harmonic transition-state theory on r2SCAN+rVV10//rev-vdW-DF2 run on the reaction IrCl(CO)3* → IrCl(CO)2* + CO* on Ir(111) precovered with 11.6 Al per nm², 1.03 nm² cell (remark: the same calculation in rev-vdW-DF2 missed its lab check on clean surfaces' barriers; the surface itself rearranges; an adsorbed state may be short-lived; it may split as it lands; the search may have missed a lower arrangement of the layer; the path may rise further; only an estimate, as no saddle converged; may be too fast, as any rise to the separated fragments isn't counted; further bonds break past the saddle) finished: decadic logarithm of the forward rate coefficient in s⁻¹ at 200 °C = -11.7, decadic logarithm of the forward rate coefficient in s⁻¹ at 300 °C = -7.5, decadic logarithm of the forward rate coefficient in s⁻¹ at 400 °C = -4.5